{"formula": "PbNiC2O6", "sg": "R-3m", "case": "2.5 GPa", "xc": "MACE-MPA-0 (machine-learned potential)", "average volume per atom [Å^3/atom]": 11}
{"formula": "NiPtAl2", "sg": "P4/mmm", "xc": "vdW-DF", "average volume per atom [Å^3/atom]": 14}
{"formula": "BeAu2SiTe4", "sg": "I-42m", "xc": "r2SCAN", "average volume per atom [Å^3/atom]": 28}
{"formula": "Sr3LaTa2Fe2O12", "sg": "P1", "case": "AFM stacking of FM (001) layers", "xc": "PBEsol", "average volume per atom [Å^3/atom]": 12}